HSE06 (relaxed in HSE06) + transition-state theory with r²SCAN prefactors gives missing oxygen atom in amorphous In-Ga-Zn oxide with In, Ga and Zn in the atomic ratio 2:1:1 (171-atom sample no. 5) (remark: a learned potential made the glass; not checked against measurements) an activation energy of the defect's diffusivity (charge +2, 100 to 400 °C) of 1.45 eV and a log10 of the diffusivity's Arrhenius prefactor in cm²/s (charge +2, 100 to 400 °C) of -1.8. HSE06 + transition-state theory with r²SCAN prefactors predicts that V_O defect in amorphous InGaZnO$_4$ generated with a cooling rate of 3 K/ps (168-atom sample no. 1) (remark: a learned potential made the glass; not checked against measurements; the highest saddle's energy is only estimated) has an activation energy of the defect's diffusivity (charge +2, 100 to 400 °C) of 1.59 eV and a log10 of the diffusivity's Arrhenius prefactor in cm²/s (charge +2, 100 to 400 °C) of -0.3. HISS + transition-state theory with r²SCAN prefactors gives missing oxygen atom in amorphous Ga-Zn oxide with an Ga-to-Zn atomic ratio of 5:1 (174-atom sample no. 4) (remark: a learned potential made the glass; not checked against measurements) an activation energy of the defect's diffusivity (charge +2, 100 to 400 °C) of 1.42 eV and a log10 of the diffusivity's Arrhenius prefactor in cm²/s (charge +2, 100 to 400 °C) of -1.0. HSE06 (relaxed in HSE06) + transition-state theory with r²SCAN prefactors predicts that an O vacancy in amorphous In-Ga-Zn oxide (In:Ga:Zn = 2:1:2) (mean over samples) (remark: a learned potential made the glass; not checked against measurements) has an activation energy of the defect's diffusivity (charge +2, 100 to 400 °C) of 1.39 eV. HISS + transition-state theory with r²SCAN prefactors gives missing oxygen atom in amorphous Ga-Zn oxide with an Ga-to-Zn atomic ratio of 1:1 (162-atom sample no. 4) (remark: a learned potential made the glass; not checked against measurements; corrected for the glass's own relaxation) an activation energy of the defect's diffusivity (charge +2, 100 to 400 °C) of 2.24 eV and a log10 of the diffusivity's Arrhenius prefactor in cm²/s (charge +2, 100 to 400 °C) of -0.3. HSE06 (relaxed in HSE06) + transition-state theory with r²SCAN prefactors gives missing oxygen atom in amorphous In-Ga oxide with an In-to-Ga atomic ratio of 1:1 (180-atom sample no. 4) (remark: a learned potential made the glass; not checked against measurements; corrected for the glass's own relaxation) an activation energy of the defect's diffusivity (charge +2, 100 to 400 °C) of 1.57 eV and a log10 of the diffusivity's Arrhenius prefactor in cm²/s (charge +2, 100 to 400 °C) of -1.1. HSE06 + transition-state theory with r²SCAN prefactors predicts that H interstitial in amorphous In-Ga-Zn-O (In:Ga:Zn = 3:1:2) (168-atom sample no. 2) (remark: a learned potential made the glass; the activation energy is too high, to judge by measurements; the highest saddle's energy is only estimated) has an activation energy of the defect's diffusivity (charge +1, 100 to 400 °C) of 1.55 eV and a log10 of the diffusivity's Arrhenius prefactor in cm²/s (charge +1, 100 to 400 °C) of -1.1. HSE06 + transition-state theory with r²SCAN prefactors gives missing oxygen atom in amorphous In-Zn oxide with an In-to-Zn atomic ratio of 1:3 (153-atom sample no. 3) (remark: a learned potential made the glass; not checked against measurements; the highest saddle's energy is only estimated) an activation energy of the defect's diffusivity (charge +2, 100 to 400 °C) of 1.65 eV and a log10 of the diffusivity's Arrhenius prefactor in cm²/s (charge +2, 100 to 400 °C) of -1.3. HSE06 + transition-state theory with r²SCAN prefactors gives interstitial H in amorphous In-Ga-Zn oxide (In:Ga:Zn = 1:3:2) (168-atom sample no. 1) (remark: a learned potential made the glass; the activation energy is too high, to judge by measurements) an activation energy of the defect's diffusivity (charge +1, 100 to 400 °C) of 1.39 eV and a log10 of the diffusivity's Arrhenius prefactor in cm²/s (charge +1, 100 to 400 °C) of -1.0. HISS + transition-state theory with r²SCAN prefactors gives H interstitial in amorphous In-Ga-Zn-O (In:Ga:Zn = 2:3:1) (mean over samples) (remark: a learned potential made the glass; the activation energy is too high, to judge by measurements) an activation energy of the defect's diffusivity (charge +1, 100 to 400 °C) of 1.44 eV. r²SCAN + transition-state theory gives an O vacancy in amorphous In-Ga-Zn oxide (In:Ga:Zn = 3:2:1) (174-atom sample no. 4) (remark: a learned potential made the glass; not checked against measurements; corrected for the glass's own relaxation; a lower path may be missing) an activation energy of the defect's diffusivity (charge +2, 100 to 400 °C) of 1.44 eV and a log10 of the diffusivity's Arrhenius prefactor in cm²/s (charge +2, 100 to 400 °C) of -1.5. HSE06 (relaxed in HSE06) + transition-state theory with r²SCAN prefactors gives missing oxygen atom in amorphous Ga-Zn oxide with an Ga-to-Zn atomic ratio of 2:1 (168-atom sample no. 6) (remark: a learned potential made the glass; not checked against measurements) an activation energy of the defect's diffusivity (charge +2, 100 to 400 °C) of 1.13 eV and a log10 of the diffusivity's Arrhenius prefactor in cm²/s (charge +2, 100 to 400 °C) of -1.7.